Tl2HfSe3 in P21/m, interstitial Tl, in the growth that favours it most / r2SCAN+rVV10 with HSE06 band edges (remark: further charges may be stable) / E<sub>form</sub> (E<sub>F</sub> at midgap) 1.40 eV
NiP<sub>4</sub>O<sub>11</sub> in No. 14, neutral Ni vacancy, Ni-rich limit / r2SCAN+U / Δμ<sub>tot</sub> 0.0 μ_B
HgRh<sub>2</sub>Se<sub>4</sub> in No. 227, Hg self-interstitial / r2SCAN with HSE06 band edges / number of unpaired spins in charge state +2 0.00 / number of unpaired spins in charge state +1 1 / number of unpaired spins in charge state 0 0.00
Cu<sub>2</sub>CoSiO<sub>5</sub> (11-1) surface in No. 12, terminated by half a layer of Cu, with Cu and O beneath, from the bulk band edges / HSE06 / IP 7.03 eV
Ag2CdZn3Ga2S8 in P1, Cd vacancy, in the growth that favours it most / r2SCAN with HSE06 band edges (remark: further charges may be stable) / formation energy in the +2 charge state with the Fermi level at the valence band maximum 1.58 eV / formation energy in the 0 charge state with the Fermi level at the valence band maximum 2.41 eV / formation energy in the -1 charge state with the Fermi level at the valence band maximum 2.82 eV / formation energy in the -2 charge state with the Fermi level at the valence band maximum 3.87 eV
Bi<sub>3</sub>TiO<sub>7</sub> (001) surface in No. 20, Bi<sub>2</sub>O<sub>3</sub>-terminated, with 2 O beneath and, on the other side, terminated by 2 O, with BiTi beneath / r²SCAN / average surface energy 0.46 J/m² / average isotropic surface stress (positive = tensile) 0.0 N/m
Nb4CoP in P4/mcc, (101) surface, ending in 2 Nb over CoP / r²SCAN / workfunction 4.09 eV
beta-KBiS<sub>2</sub>, antisite S on the Bi sublattice, at the chemical potential limit most favorable to the defect / r2SCAN+rVV10 with HSE06 band edges (remark: further charges may be stable) / formation energy in the +1 charge state with the Fermi level at the valence band maximum 0.59 eV / formation energy in the 0 charge state with the Fermi level at the valence band maximum 1.75 eV / formation energy in the -1 charge state with the Fermi level at the valence band maximum 2.81 eV
wurtzite AlN in P63mc, B on Al's site next to Ca on Al's site / HSE06 / E<sub>bind</sub> (energy released on pairing) for (B<sub>Al</sub>-Ca<sub>Al</sub>) (q = +1) from B<sub>Al</sub> (q = +1) + Ca<sub>Al</sub> (q = 0) 0.85 eV / E<sub>bind</sub> (energy released on pairing) for (B<sub>Al</sub>-Ca<sub>Al</sub>) (q = 0) from B<sub>Al</sub> (q = 0) + Ca<sub>Al</sub> (q = 0) 0.90 eV / E<sub>bind</sub> (energy released on pairing) for (B<sub>Al</sub>-Ca<sub>Al</sub>) (q = -1) from B<sub>Al</sub> (q = 0) + Ca<sub>Al</sub> (q = -1) 0.37 eV
Y<sub>3</sub>Mg<sub>3</sub>RhCuZn (11-20) surface in No. 174, terminated by 2 Mg, with RhCuZn beneath and, on the other side, Mg-terminated, with Y beneath / r²SCAN / average surface energy 1.13 J/m² / average isotropic surface stress (positive = tensile) 0.9 N/m
Cu2ZnSiTe2S2 in C2, V on Zn's site / r2SCAN with HSE06 band edges / charge-state transition level (0/1+) referenced to the VBM 0.68 eV / donor ionization energy (0/1+) 1.10 eV
NbRhPt<sub>4</sub> (010) surface in No. 65, terminated by 2 Pt, with NbRh beneath / r²SCAN / out-of-plane displacement of outer platinum atoms (positive away from the slab centre) -0.06 Å
Cu2MgSiTe3S in Cm, Al on Mg's site / r2SCAN+rVV10 with HSE06 band edges / photoluminescence linewidth at 300 K for recombination of a valence-band hole with the defect in charge state 0 0.29 eV
h-BN in No. 194, H–H defect pair (H<sub>i</sub>–H<sub>i</sub>) / HSE06 (remark: H_i–H_i(+2) is lower with its parts further apart) / total magnetic moment in charge state +2 0 μ_B
CaMg<sub>5</sub>As<sub>4</sub> (10-12) surface in No. 164, Mg-terminated, with Mg and As beneath, from the bulk band edges / r²SCAN / IP 3.80 eV
Ti7SiN8 in Fm-3m, (100) surface, ending in Ti3SiN4 over N and, on the other side, ending in N over Ti4N2 / r²SCAN / average surface energy 1.40 J/m² / average isotropic surface stress (positive = tensile) 3.9 N/m